Computed values

With DFT-PBEsol, we obtain for perovskite barium zirconium sulfide (-1.5% (010) biaxial strain) a first-shell Ba bond distance (max.) of 3.414 Å and an out-of-plane strain normal to (010) of 1.147 %.

With DFT-PBE, we obtain for BaO6PbSn2 (Pmm2) a first-shell Ba bond distance (max.) of 3.074 Å.

Calculations on Ba4O10Ti3 (Cmce) ([010] axis strained uniaxially by +1.2%) with DFT-PBEsol yield a first-shell Ba bond distance (max.) of 2.916 Å and an average lateral strain of -0.220 %.

With DFT-PBE, we obtain for BaSb2 (P21/m) (-3% uniaxial strain along [010]) a first-shell Ba bond distance (max.) of 4.625 Å and an average lateral strain of 1.129 %.

With DFT-PBE, we obtain for Ba4BiAs (Cmcm) (+2.25% biaxial strain in the (100) plane) a first-shell Ba bond distance (max.) of 4.443 Å and an out-of-plane strain normal to (100) of -1.097 %.

Calculations on Ba2I2S (Ibam) ([010] axis strained uniaxially by +3%) with DFT-PBE yield a first-shell Ba bond distance (max.) of 2.989 Å and an average lateral strain of -1.227 %.

With DFT-PBE, we obtain for BaNi2P2 (I4/mmm) (+2% (001) biaxial strain) (remark: doubtful) a first-shell Ba bond distance (max.) of 4.033 Å.

With DFT-PBE, we obtain for Ba2O6RuTi (Amm2) (+1.5% (001) biaxial strain) a first-shell Ba bond distance (max.) of 2.905 Å and an out-of-plane strain normal to (001) of -0.817 %.

Calculations on BaSrZr2O6 (Imm2) with DFT-PBE yield a first-shell Ba bond distance (max.) of 3.248 Å.

With DFT-PBEsol, we obtain for BaCaHf2O6 (Pmm2) (at 2 GPa) a first-shell Ba bond distance (max.) of 3.011 Å and a volume change of -1.189 %.

Calculations on orthorhombic barium indate ([001] axis strained uniaxially by +1.5%) with DFT-PBE yield a first-shell Ba bond distance (max.) of 2.912 Å and an average lateral strain of -0.405 %.

Calculations on orthorhombic barium iodide (Pnma) ([100] axis strained uniaxially by +1.5%) with DFT-PBE yield a first-shell Ba bond distance (max.) of 3.650 Å and an average lateral strain of -0.531 %.